Simulation summary

Q: What does EV93 give for C$_{10}$H$_{10}$Br$_{2}$N$_{2}$ (P-1, no. 2) (under an applied pressure of 3 GPa)?
A: The directionally averaged hole effective mass (harmonic mean) is 2.729 m_0.